Computed values

α-alumina (R$\bar{3}$c, no. 167), Ir substituting for Al (Ir$_{\mathrm{Al}}$), charge -3, spin 1/2, about C1 symmetry, nucleus: Ir with 3 O at 1.98 to 2.25 Å, part of the defect and with the most spin | HSE06 (remark: transition-metal guests' couplings missed their lab check; this charge is never the stable one; much of the isotropic part may be the PAW potential's error; the PAW potential made test molecules' isotropic parts too large; the orbital term is left out, and may be large; the isotropic part lacks core polarization; in a test radical the isotropic part was over 25% off the all-electron value) | smallest-magnitude principal component of the Ir-193 HFC tensor 240 MHz | principal ¹⁹³Ir hyperfine coupling constant (second largest in magnitude) 269 MHz | principal value of A(¹⁹³Ir) with the largest magnitude 299 MHz